Ni2VTe3 (P21/m) by r2SCAN+D3(BJ) → density of states within about 0.4 eV of the Fermi level 0.643 states/eV per atom